First-principles data

According to r2SCAN+rVV10, a gain peak (mostly the antisymmetric stretch of H bonded to two Si) in the infrared difference spectrum (after less before, reacting groups only, field normal to the surface, 20 cm-1 line width) of the step SiH2Cl* → SiH* + HCl(g) (at two bonded surface atoms (Ge-SiH2Cl and Ge-H)) on Si(110) slab with H atoms on the remaining surface sites (simulation cell of 1.3 nm²) (remark: not checked against measurements; this method's intensities are noisy on Si and Ge, and weak ones by twofold or more; the product may have lower forms) has an increase in infrared intensity per cell (equivalent single line of the same height) of 64 km/mol.

According to HSE06 on r2SCAN+rVV10 geometries, the polar Pca2₁ phase of ZrO2 with 3.12 cat.% Ba and compensating vacancies on 1.56% of O sites (film orientation (001), biaxial strain -2%, one Zr31BaO63 SQS, switching path: uniform, via tetragonal) (remark: not checked against measurements; the reversed state isn't stable) has a barrier toward the tetragonal phase of 38.3 meV per formula unit.

At the rev-vdW-DF2//r2SCAN+rVV10 level, the reaction [C2H2N3]* + HfCl4 → Cl* + [C2H2N3]HfCl3 at a full inhibitor layer of 1,2,4-triazole (bound by triazole + NH2* → C2H2N3* + NH3; 3.4 per nm²), less one molecule per cell, on amorphous Si3N4, surface groups: 4.3 NH2/nm² + 4.3 NH/nm² (supercell area of 1.16 nm²) (remark: not checked against measurements; its edge-sharing tetrahedra may be unusually reactive; one patch of a glass that a learned potential made; the slab has a lower form) shows a reaction energy from the separated reactants to the adsorbed products of -0.53 eV and an energy of the separated products relative to the separated reactants of 0.15 eV.

At the LAK on r2SCAN geometries level, a Ga atom (bonded to 4 O at 1.81 to 1.85 Å) in amorphous InGaZnO4 (quenched structure 6, no defects) (remark: such values missed their lab check; a learned potential made the glass) shows a NQCC C_Q for Ga-71 of 8.2 MHz.

According to r2SCAN + T-matrix and Boltzmann transport, Er_{Zn} in wurtzite zinc monoxide ([defect] = 1×10²⁰ cm⁻³, q = +1, ignoring scattering from mobile carriers) (remark: this method missed its lab check on dopants that give free carriers; the defect's scattering is probably a little low) has a ⟨τph-def⁻¹⟩ at 1.5 THz (IFC perturbation only) of 65 ns⁻¹, a ⟨τph-def⁻¹⟩ at 2 THz (IFC perturbation only) of 50 ns⁻¹, a ⟨τph-def⁻¹⟩ at 3 THz (IFC perturbation only) of 33 ns⁻¹ and a ⟨τph-def⁻¹⟩ at 4 THz (IFC perturbation only) of 17 ns⁻¹.

At the scalar-relativistic Hartree-Fock level, an isolated pair of neutral Ag and Au atoms (lowest electronic state found, head-on collision, by centre-of-mass energy) (remark: not checked against measurements) shows a r_min at 1000 eV of 0.750 Å and a r_min at 3000 eV of 0.552 Å.

At the r2SCAN + T-matrix and Boltzmann transport level, Ca on Ga's site in wurtzite GaN in P63mc (charge -1, no free-carrier scattering, 1e20 defects/cm³) (remark: this method missed its lab check on dopants that give free carriers; the defect's scattering is probably a little low) shows an average inverse relaxation time for phonon-defect scattering at 1 THz of 0.17 ns⁻¹, an average inverse relaxation time for phonon-defect scattering at 1.5 THz of 0.87 ns⁻¹, an average inverse relaxation time for phonon-defect scattering at 2 THz of 3.0 ns⁻¹, an average inverse relaxation time for phonon-defect scattering at 3 THz of 24 ns⁻¹, an average inverse relaxation time for phonon-defect scattering at 4 THz of 79 ns⁻¹ and an average inverse relaxation time for phonon-defect scattering at 6 THz of 20 ns⁻¹.

According to r2SCAN+rVV10, antipolar orthorhombic (Pbca) ZrO2 doped with 3.12 cat.% Ca, charge-compensated by oxygen vacancies on 1.56% of the O sites (film constrained in plane to the (001) net of the polar phase, biaxially strained by -1%, own lowest-energy orientation, alloy modeled by one Zr31CaO63 SQS) (remark: not checked against measurements) has an energy referenced to the polar Pca21 film of -17.0 meV per formula unit.

According to PBEsol (partly with r2SCAN force constants) + T-matrix and Boltzmann transport, B_{As} in zinc-blende gallium monoarsenide in No. 216 ([defect] = 1×10²⁰ cm⁻³, q = -2, ignoring scattering from mobile carriers) (remark: the same calculation in r2SCAN missed its lab check on dopants that give free carriers; the defect's scattering is probably a little low) has a lattice thermal conductivity suppression (1 − κL/κL,0) at 300 K of 23 % and an increase in thermal resistivity at 300 K of 8.4 m K/kW.

According to rev-vdW-DF2, the reaction SiN(CH3)2* + H* → HN(CH3)2* + Si* on Si-terminated hexagonal MoSi2(10-11) (remark: not checked against measurements) has a reaction energy with each species adsorbed separately of 0.28 eV.

At the r2SCAN-D4//ωB97X-D3(BJ) level, the dissociative (e,2e) reaction of gas-phase SiFCl3 leading to neutral SiFCl2 and the Cl⁺ ion (remark: not checked against measurements) shows a thermodynamic energy threshold E_thr at 0 K of 17.70 eV.

According to r2SCAN on r2SCAN+rVV10 geometries, a surface F atom (bonded to Ga; level with the surface's top heavy atom; one of 4 alike) of fluorinated β-Ga2O3(010), with 2.9 terminal F and 8.7 bridging F per nm² (remark: the surface is metastable, as it has a lower form) has a F Bader charge (ground state) of -0.71 e and a Q_Bader of F (final state, incl. core-hole charge) of 0.04 e.

At the r2SCAN+rVV10 level, antipolar orthorhombic (Pbca) Hf0.5Zr0.5O2 doped with 3.12 cat.% Mg, charge-compensated by oxygen vacancies on 1.56% of the O sites (film constrained in plane to the (111) net of the polar phase, biaxially strained by -1%, own lowest-energy orientation, alloy modeled by one Zr16Hf15MgO63 SQS) (remark: not checked against measurements) shows a smallest of the three pseudocubic lattice parameters of 5.004 Å, a middle pseudocubic lattice parameter of 5.059 Å and a longest pseudocubic axis of 5.222 Å.

According to DFT-LDA, perovskite SrTiO3 with 1 Ti replaced by Zr in a supercell of 4 formula units (+2% biaxially strained (110) layer, P1 symmetry, pseudocubic setting with a ≤ b, single domain, fixed cell at 0 K) (remark: the same calculation in r2SCAN+rVV10 missed its lab check; for one orientation of the dopants; the cell is polar, so this may be a frozen ferroelectric's response; omits the quantum motion that keeps real SrTiO3 non-polar) has a minimum eigenvalue of the total (electronic + ionic) dielectric tensor of 47.2, a second-largest eigenvalue of the total (electronic + ionic) dielectric tensor of 91.3 and a highest principal value of the static permittivity tensor of 140.

According to RPBE on r2SCAN geometries, Mo_{Ta} in tantalum(III) nitride in No. 187 (element-rich limits at μi = μi(pure element) or where a vacancy formation energy reaches zero, other compounds neglected) (remark: not checked against measurements) has a defect formation energy of dissolved Mo, Ta-rich chemical potentials, bulk Mo reference of 1.38 eV and a defect formation energy of dissolved Mo, N-rich chemical potentials, bulk Mo reference of -0.51 eV.

According to rev-vdW-DF2, the reaction RhO(Cp)* → Rh(Cp)* + O* on Rh(111) has a Rh-O bond length in the transition state (breaking bond) of 2.47 Å, a rigid-slab imaginary frequency at the first-order saddle point, given as a positive number of 120 cm-1, a q_Bader(ads) at the TS of -0.37 e and a change in forward activation energy on including zero-point energy of -0.02 eV.

At the ωB97M-V/SMD//B3LYP-D4 level, the aqueous cleavage of the Si-O bond of Si(OSi(OH)3)2F-OSi(OH)3 (a cluster model of SiO2) by HF (1 M etchant, 3 more waters treated explicitly, associative channel) (remark: this method missed its lab check; the change with temperature is unreliable) shows a largest free energy barrier at 80 °C measured from the reactants or any preceding minimum of 64.6 kJ mol⁻¹ and a lg(k/s⁻¹) per bond from Eyring theory at 80 °C and c(etchant) = 1 mol/L of 3.3.

At the optB88-vdW//rev-vdW-DF2 level, the splitting of surface-bound CoCl into adsorbed cobalt and chlorine atoms on Si-terminated CoSi2(111) (remark: this method puts whole depositions too far uphill) shows a reaction energy with each species adsorbed separately of 0.01 eV.

At the LC-ωPBE-D3(BJ)/SMD//B3LYP-D4 level, the aqueous cleavage of the Si-N bond of Si(NHSiH3)F2-NHSiH3 (a cluster model of silicon nitride) by acid hydrolysis with H3O⁺ (3 further explicit waters, etchant at 1 mol/L, associative path) (remark: this method missed its lab check; in ωB97M-V/SMD it lies below a neighboring minimum, so is no barrier from that side) shows a relative free energy of the second transition structure (H transfer) at 25 °C, with the sum of the isolated reactants set to zero of 17.4 kJ mol⁻¹.

According to rev-vdW-DF2, the dissociation of adsorbed CH2CHCHCH2O into adsorbed CH2CHCHCH2 and O on Ru(0001) (remark: not checked against measurements) has a reaction energy with each species adsorbed separately of -1.00 eV.

At the HSE level, Na_{Hf} in m-hafnium(IV) oxide (charge -2, spin 1/2, about C1 symmetry, nucleus: Hf with 7 O at 2.05 to 2.23 Å, 3.16 Å from the atom with the most spin) (remark: this charge is never the stable one) shows a site spin magnetisation (Voronoi-cell integration) of -0.003 electrons and a d contribution to the site's PAW-sphere spin magnetisation of -0.002 electrons.

According to PBE0-D3(BJ), the gas-phase reaction GeH3(OEt) → GeH2 + EtOH (remark: not checked against measurements) has a reaction enthalpy at 298 K of 174.2 kJ mol⁻¹ and a reaction entropy ΔSr (298 K, 1 bar) of 155 J/(mol K).

At the r2SCAN + transition-state theory with r2SCAN vibrations level, AuAl in No. 11 (Au-rich by 0.2 at.%, β = 92°) (remark: this method missed its lab check on diffusion in compounds; a lower path may exist) shows an activation energy for net-transport (non-tracer) diffusion of whole formula units along the b axis at 300 °C of 0.83 eV, a log10[Df.u. (cm² s⁻¹)] for net mass transport, not tracer diffusion, at 100 °C, ∥ b of -16.8, a log10[Df.u. (cm² s⁻¹)] for net mass transport, not tracer diffusion, at 300 °C, ∥ b of -12.8, a log10[Df.u. (cm² s⁻¹)] for net mass transport, not tracer diffusion, at 400 °C, ∥ b of -11.8, a pre-exponential factor of the net-transport (non-tracer) diffusion coefficient of whole formula units along the b axis of 3e-06 cm²/s and a ΔV* of the net-transport diffusivity of whole formula units (not tracer), along b of 0.65 atomic volumes.

According to r2SCAN+rVV10, wurtzite AlN with Ca on 16.7% of the cation sites and Ti on 16.7% of the cation sites ((0001) film at +2% biaxial strain, one quasi-random Al32Ca8Ti8N48 cell) has an average Born effective charge of Al perpendicular to the c axis of 2.68 e, an average Born effective charge of Al along the c axis of 2.81 e, an average Born effective charge of Ca perpendicular to the c axis of 2.17 e, an average Born effective charge of Ca along the c axis of 2.30 e, an average Born effective charge of Ti perpendicular to the c axis of 3.38 e and an average Born effective charge of Ti along the c axis of 3.65 e.